Calculated properties

Crystal	Space group	Method	Result
monoclinic C₁₆H₁₀F₄O₂S₂	C2/c	r2SCAN+rVV10	number of 3p electrons per sulfur atom in filled states 3.7; sulfur 3p band centre (filled states only, valence band top at zero) -3.41 eV; number of 2p electrons per fluorine atom in filled states 5.2; fluorine 2p band centre (filled states only, valence band top at zero) -5.89 eV
CsNS2O4F2	P21/c	r2SCAN	average partial charge on cesium by Bader partitioning 0.95 e; average partial charge on nitrogen by Bader partitioning -1.76 e; average partial charge on sulfur by Bader partitioning 3.88 e; average partial charge on oxygen by Bader partitioning -1.38 e; average partial charge on fluorine by Bader partitioning -0.72 e